Computed values

formula	symmetry	method	remark	mixing enthalpy with respect to R3c InGaO3 and R3c AlGaO3 [meV atom⁻¹]
AlInGa2O6	R3	hybrid DFT (HSE06)	doubtful: it includes the strain energy of another functional's geometry	21.72